First-principles data

Q: What does r2SCAN+D4 give for 1T-SnS2?
A: The ω_max(Γ) with LO-TO splitting is 359 cm-1.

Q: What does revPBE give for the lithium vanadium oxide LiV3O8 (space group P21/m, #11)?
A: The ω_max(Γ) with LO-TO splitting is 1023 cm-1.